Computed values

DFT-PBEsol predicts that the (100) surface of GdPt2Ge2 (space group P4/nmm) (6.4 Å film) has an E_vac − EF of 4.3 eV.